{"formula": "La2AsSe(001) slab", "sg": "I41/amd, no. 141", "case": "12.1 Å thick", "xc": "MS1", "remark": "doubtful: it includes the strain energy of another functional's geometry", "surface energy [J m⁻²]": 0.6}